First-principles data

## Ti2Co2Pd (P4/mbm), (101) face, 7.9 Å slab
DFT-HSE06 results
calculated E_gap: 0.00 eV

## Nb4FeP (P4/mcc), neutral P-on-Fe antisite, 24-atom cell
DFT-HSE06 results
N(E) within ~0.4 eV of E_F: 0.548 states/eV per atom

## β-U2N3, (0001) face, 5.7 Å slab
DFT-r2SCAN results
net magnetization: 0.60 μB/atom

## Ga6P4AsSb (Pm), neutral vacant phosphorus site (site 2 of 4), 24-atom supercell, referenced to the pure elements
DFT-r2SCAN results
energy of formation: 3.27 eV

## fergusonite LaNbO4, phosphorus-for-oxygen substitution (site 2 of 2), site fraction 1/16
PBE0 results
calculated E_LUMO − E_HOMO: 2.326 eV
net spin magnetic moment per cell: 1 μ_B
largest single-site spin moment (m_max): 0.413 μ_B

## ordered Hf0.5Zr0.5Zn2 (Immm), (100) face, 8.5 Å slab
OFR2 results
N(E) within ~0.2 eV of E_F: 1.065 states/eV per atom

## PtNi2CuAl4 (Pmmm), iron-for-nickel substitution (site 2 of 2), site fraction 1/8
DFT-PBEsol results
N(E) within ~0.4 eV of E_F: 0.357 states/eV per atom
spin polarisation near the Fermi level: 0.00 %
net spin magnetic moment per cell: 0.716 μ_B
largest single-site spin moment (m_max): 0.703 μ_B

## SrMgPd4Sn2 (R-3m)
HSE12s results
N(E) within ~0.2 eV of E_F: 0.381 states/eV per atom

## SrCaCr2O8 (I-4m2), (100) surface, 3.7 Å film
DFT-r2SCAN results
CBM depth below vacuum: 4.19 eV

## Au3Ga2Al, (001) film, about 10 Å thick ({001} on the underlying tetragonal axes), with Ag for the outermost Au
HSE12 results
calculated E_gap: 0.00 eV

## ZrPtSSe3 (Cm), isolated sheet, N = 2 layers
r²SCAN+D3(BJ) results
remark: doubtful
directionally averaged hole effective mass (harmonic mean): 0.361 mₑ

## HfSiS (P4/nmm), neutral silicon self-interstitial, 24-atom supercell, referenced to the pure elements
DFT-r2SCAN results
remark: doubtful
energy of formation: 5.81 eV